We ran ωB97M-V/SMD//B3LYP-D4 with no outer waters and a literature proton hydration energy on the aqueous half-reaction [VO2Cl(OH)]⁻ + H2O + e⁻ ⇌ [VOCl(OH)3]²⁻ (remark: this method missed its lab check; the method's mean absolute error on like measurements is 0.49 V) and found that its standard reduction potential vs. SHE is -0.02 V.

We ran r2SCAN+rVV10 on an unsupported 4-cation-layer slab model of the rutile (P42/mnm) TiO2 (110) surface ((2×1) cell, peroxide-type oxygen coverage of 2 added O per 38 Å² on each side) (remark: not checked against measurements) and found that its effective coordination number in cation layer 1 from the surface, averaged over both faces is 5.9 and its effective coordination number in cation layer 2 from the surface, averaged over both faces is 5.8.

We ran PBEsol on HSE06 geometries on a N–Sn defect pair (N_Si–Sn_Si) in Si (charge 0, spin 1/2, about C3v symmetry, nucleus: Si with 4 Si at 2.35 to 2.36 Å, 6.0 Å from the atom with the most spin, mean of 3 alike) (remark: the isotropic part lacks core polarization) and found that its ²⁹Si Fermi contact term is -19.2 MHz and its silicon-29 dipolar hyperfine coupling constant (A∥ − A_iso)/2 is -1.37 MHz.

We ran rev-vdW-DF2 on CH4/Ru(10-11) and found that its ZPE change on adsorption is 0.01 eV, its net Bader charge of the adsorbate is 0.00 e, its adsorption-induced work function change at a coverage of one adsorbate per 0.93 nm² is -0.36 eV and its highest harmonic vibrational frequency of the adsorbate is 3065 cm⁻¹.

We ran DD-PBE0 on HSE06 geometries on a Hf–vacancy defect pair (Hf_In–V_In) in monoclinic InGaZnO4 (space group P2/m) (Ga and Zn ordered in rows, charge -1, spin 1/2, on the In site with 6 O at a mean 2.19 Å and the In site with 6 O at a mean 2.19 Å, about C1 symmetry, nucleus: Ga with 5 O at 1.87 to 2.17 Å, 4.8 Å from the atom with the most spin) and found that its nuclear quadrupole coupling constant (NQCC) of gallium-69 is 8.48 MHz and its spin-up minus spin-down electron count in the atom's Voronoi cell is 0.000 electrons.

When the reaction TiCp(NH)* → Ti(NH)* + (Cp)* on N/Ti-terminated TiN(100) is calculated with rev-vdW-DF2 (remark: this method puts whole depositions too far uphill), the ΔrE for separately adsorbed species is 1.91 eV.

When h-BN-like GaN with 16.7% B substitution on the cation sublattice, layers constrained to be planar (+1% biaxial strain relative to the wurtzite phase's (0001) plane, one Ga40B8N48 SQS cell) is calculated with r2SCAN+rVV10 (remark: the same calculation in HSE06 missed its lab check), the theoretical VBM–CBM gap (counting any defect levels) is 2.16 eV.

When cubic LiNi2Sn (space group Fm-3m) is calculated with GGA-PBEsol (remark: not checked against measurements; the lattice has imaginary phonons at 295 K in one or more functionals), the Fermi surface area (both spin channels included) is 42.3 Å⁻², the ⟨vF⟩ is 6.21 ×10⁵ m/s and the N(EF) is 0.577 states/(eV atom).